Crystal, Case, Theory, Remark, Result
wurtzite aluminium nitride, "H–O complex (H_i–O_N), +1 charge state, S = 1/2, symmetry close to Cs", r2SCAN on HSE06 geometries, this charge is never the stable one, total spin population on the Al atoms 0.07 electrons; total spin population on the H atoms 0.51 electrons; total spin population on the N atoms 0.40 electrons; total spin population on the O atoms 0.02 electrons
reaction Si3H8* → SiH3SiH2* + SiH3* on Si-terminated C54-TiSi2(111) precovered with 10.3 Cl per nm², lateral cell area: 1.36 nm², optB88-vdW//rev-vdW-DF2, "not checked against measurements; the surface itself rearranges; the layer rearranges into a lower form than its reference; an adsorbed state may be short-lived; it may split as it lands; the layer rearranges into a higher form than its reference, and a lower one may exist; the layer has a lower arrangement that the search missed; may include a further rebuilding of the surface", ΔEr (each adsorbed species calculated separately) 0.25 eV